First-principles data

* Mg3Au2InGe3 (Cm): HSE06 (remark: doubtful: the cell and its end members may not have kept one structure) energy of mixing from Mg3Au2Ge4 and Mg3Au2In4 in the C2/m structure -5.262 meV/atom